Simulation summary

CuSn3O4 [No. 123], keeping the CdSn3O4 lattice by DFT-PBE => average nearest-neighbor distance 2.154 angstrom, avg. NN distance at the Cu site (6 neighbors) 2.318 angstrom
AuInNCl [No. 160] by PBE+D3(BJ) => density 8.535 g/cm3, average nearest-neighbor distance 2.467 angstrom, lattice parameter along the a axis 3.502 angstrom, cell parameter along the c axis 19.85 angstrom, avg. NN distance at the Au site (3 neighbors) 2.663 angstrom
AgTaO3 [No. 221], +4.5% (001) biaxial strain, out-of-plane dimension fixed by DFT (LDA) => theoretical lowest direct band-gap energy E_dir 1.839 eV
CuScO2 [No. 123] by PBE+D3(BJ) => average DOS within approximately ±0.2 eV of the Fermi level 0.292 states/eV per atom, ⟨v_F⟩ 5.263 10⁵ m/s
ScTaO4 [No. 115] by DFT-PBE => average volume per atom 10.8 Å³ per atom
HfMo5CN5 [No. 156], (11-20) plane strained biaxially by -4.5% by PET-OMAD-S (machine-learned potential) => average volume per atom 9.7 Å³ per atom
LaInPb [No. 109] by PET-OMat-S (machine-learned potential) => formation energy -0.37 eV atom⁻¹
SnGeO4 [Cmmm], +3% uniaxial strain along [001], other dimensions held by DFT (LDA) => energy relative to the unstrained structure 12.39 meV atom⁻¹, uniaxial stress σ (positive in tension) 12.58 GPa